Task: estimate the RPBE//rev-vdW-DF2 result for the reaction HCOOH* → HCO* + OH* on Ir(211) precovered with 1.6 (EtCp) per nm² (1.82 nm² cell) (remark: the clean surface's cell may differ in width).
Answer: energy of the transition state less that on the clean surface, both relative to the gas 0.33 eV